* WNi(110) surface (space group #123), 5.6 Å film: AM05 calculated band gap 0.00 eV
* C49 TiSi<sub>2</sub>(001) surface, 5.3 Å film: r2SCAN+rVV10 work function 4.58 eV [lab value: TiSi2 (Fddd): work function = 4 eV (approximate mid-value of reported values)]